Calculated properties

Compound	Space group	Case	measured	Functional	Remark	Result
Ga3NP2	P3m1, No. 156	-	-	PBEsol	-	E_f -0.25 eV atom⁻¹
LiFeF4	I41/amd, No. 141	-	-	PBE	not the ground state	electron effective mass 4.99 m_e
NiSnSb2	R3m, No. 160	-	-	PET-OMat-S (machine-learned potential)	-	cell volume per atom 28.8 Å³/atom
Sn4Ge7Si	P3m1, No. 156	-0.8% biaxial strain in the (0001) plane	-	PBE	-	average DOS within approximately ±0.4 eV of the Fermi level 0.135 states/eV per atom
Ba2TiPbO6	Amm2	-1.5% uniaxial strain along [100]	-	PBEsol	-	cell volume per atom 14.3 Å³/atom
ZrRe2	P63/mmc, No. 194	-	-	PET-MAD-S 1.6 (machine-learned potential)	-	E_f -0.41 eV atom⁻¹
tetragonal PbTiO3	P4mm	+1.6% uniaxial strain along [001], other dimensions held	unstrained PbTiO3 (P4mm): static permittivity = 200 (ceramic, approximate)	PBE	-	ε_s 31.1
In2GaSb2P	Cm, No. 8	-	-	PET-MAD-S 1.6 (machine-learned potential)	-	isotropic shear modulus μ (Hill approximation) 27.29 GPa; Hill-averaged Young's modulus 69.42 GPa; Poisson's ratio (Hill) 0.272; empirically estimated Vickers hardness 4.121 GPa; polycrystalline longitudinal sound velocity 4.024 km s⁻¹; v_t (polycrystal) 2.252 km s⁻¹